Crystal	Symmetry	Case	Functional	Remark	Axial ⁹¹Zr hyperfine coupling b (A∥ = a + 2b) [MHz]
ordered Hf0.5Zr0.5O2	Pc	Pt_Hf, polar orthorhombic phase, Hf and Zr in alternate (001) planes, charge +1, spin 1/2, about C1 symmetry, nucleus: Zr with 7 O at 2.01 to 2.38 Å, 2.38 Å from the atom with the most spin	HSE	hardly checked against measurements for such a metal; the isotropic part lacks core polarization	0.29
monoclinic ZrO2	P21/c	Cl on O's site next to Ga on Zr's site, charge -1, spin 1/2, on the O site with 3 Zr at a mean 2.09 Å, about C1 symmetry, nucleus: Zr with 7 O at 2.03 to 2.32 Å, 3.97 Å from the atom with the most spin	r²SCAN on HSE06 geometries	hardly checked against measurements for such a metal; this charge is never the stable one; the orbital term is left out, and may be large; the isotropic part lacks core polarization; in a test radical the isotropic part was over 25% off the all-electron value	0.91
ZrSiO4 (zirconium(IV) silicate)	I41/amd	P_Si-V_O, charge 0, spin 1/2, about Cs symmetry, nucleus: Zr with 7 O at 2.12 to 2.28 Å, 3.67 Å from the atom with the most spin	DD-PBE0 on HSE06 geometries	hardly checked against measurements for such a metal; the orbital term is left out, and may be large; the isotropic part lacks core polarization	5.89